SiMe3(NHSiMe3) adsorbed on a free monolayer of h-BN, molecularly adsorbed at 0.74 per nm² by rev-vdW-DF2//r²SCAN+rVV10 (remark: not checked against measurements) => adsorption energy (negative if bound) -0.49 eV
surface-bound CH₃F on silicon-terminated Mo₃Si(110) by rev-vdW-DF2 (remark: this method missed its lab check) => adsorption energy (negative if bound) -0.30 eV, formation energy (against CH4(g), HF(g) and H2(g)) 0.81 eV
adsorbed InCl₃ on a fluorinated monoclinic HfO₂ (-111) surface carrying 18.3 F atoms per nm², molecularly adsorbed at 0.76 per nm² by rev-vdW-DF2//r²SCAN+rVV10 (remark: not checked against measurements; partly dissociated, with a bond stretched by over 18%; counts from the monomer, though the vapour can be largely dimers; the surface is metastable, as it has a lower form; a bond of the surface opens) => adsorption energy (negative if bound) -0.78 eV
pyridine adsorbed on hydroxylated monoclinic ZrO2(-111), with 4.5 bridging OH per nm², molecularly adsorbed at 0.75 per nm² by r²SCAN+rVV10 (remark: not checked against measurements) => adsorption energy (negative if bound) -1.19 eV
Al(CH2CHCH2)(N(CH3)2)2 adsorbed on Al/Ir-terminated IrAl(110) by rev-vdW-DF2 (remark: this method missed its lab check) => adsorption energy (negative if bound) -3.59 eV, formation energy (against Al(s), CH4(g), NH3(g) and H2(g)) 3.08 eV
AlMe2Cl adsorbed on amorphous SiO2 with 4.1 Si-CH3 per nm², molecularly adsorbed at 0.69 per nm² by RPBE-D3//r²SCAN+rVV10 (remark: not checked against measurements; one small patch, and a learned potential made the glass; counts from the monomer, though the vapour can be largely dimers) => adsorption energy (negative if bound) -0.84 eV
Cl/C54-TiSi₂(111) (Si-terminated, 13.2 preadsorbed Si/nm²), surface cell area 1.36 nm² by optB88-vdW//rev-vdW-DF2 (remark: the same calculation in rev-vdW-DF2 missed its lab check on clean surfaces; the surface itself rearranges; an adsorbed state may be short-lived; the search may have missed a lower arrangement of the layer) => adsorption energy (negative if bound) -3.48 eV, change in adsorption energy from the clean surface (positive if weaker) -0.22 eV
Ta(NMe2)5 adsorbed on bare rutile SnO2(110), molecularly adsorbed at 0.78 per nm² by rev-vdW-DF2//r²SCAN+rVV10 (remark: not checked against measurements; partly dissociated, with a bond stretched by over 18%; the gap nearly closes, so it's sensitive to the cell and method; depends on the slab's thickness) => adsorption energy (negative if bound) -2.05 eV
(CH₃)₃CNH₂/Rh(111) by optB88-vdW//rev-vdW-DF2 (remark: the same calculation in rev-vdW-DF2 missed its lab check) => adsorption energy (negative if bound) -1.51 eV, formation energy (against CH4(g), NH3(g) and H2(g)) 1.09 eV
CH₂ on mono-Cl-terminated Si(100)-(2×1), both dimer atoms carrying one Cl each, molecularly adsorbed at 0.85 per nm² by rev-vdW-DF2//r²SCAN+rVV10 (remark: not checked against measurements; distant slab atoms move, so it may depend on the cell's size; at best metastable, as a reacted form is lower in r2SCAN+rVV10) => adsorption energy (negative if bound) -2.05 eV
C₂H₂/hydroxylated anatase TiO₂(001), terminal OH density 4.7 nm⁻², molecularly adsorbed at 0.78 per nm² by ωB97M-V//r²SCAN+rVV10 (remark: not checked against measurements; the real surface's reconstruction is left out) => adsorption energy (negative if bound) -0.31 eV
B₂H₆ on clean AlN(10-10), molecularly adsorbed at 1.08 per nm² by RPBE-D3//r²SCAN+rVV10 (remark: not checked against measurements; at best metastable, as a reacted form is lower in r2SCAN+rVV10) => adsorption energy (negative if bound) -0.79 eV